Q: What does r2SCAN+rVV10 give for initially bare rutile SnO2(110), after adsorbing 1.6 HBr per nm² (1.29 nm² cell) (remark: from a provisional projection; sensitive to the slab's thickness)?
A: The ICOHP_avg,before of retained Sn–O back bonds for surface Sn that ends up bonded to 1 added Br is -5.00 eV and the post-modification mean ICOHP of surviving back bonds to O at surface Sn bonded to 1 added Br is -4.37 eV.

Q: What does r2SCAN+rVV10 give for initially bare α-MoO3(010), after replacing 1.5 O per nm² by 2 Cl each (1.29 nm² cell) (remark: a rebuilt layer, which a real surface needn't reach; from a provisional projection; the slab may be too thin)?
A: The ICOHP_avg,before of retained Mo–O back bonds for surface Mo that ends up bonded to 1 added Cl is -5.99 eV and the post-modification mean ICOHP of surviving back bonds to O at surface Mo bonded to 1 added Cl is -6.49 eV.

Q: What does r2SCAN+rVV10 give for pristine rutile GeO₂(110) after substitution of 2 Cl for each of 3.7 O/nm² (1.07 nm² cell) (remark: from a provisional projection; sensitive to the slab's thickness)?
A: The ICOHP_avg,before of retained Ge–O back bonds for surface Ge that ends up bonded to 1 added Cl is -5.73 eV and the post-modification mean ICOHP of surviving back bonds to O at surface Ge bonded to 1 added Cl is -5.49 eV.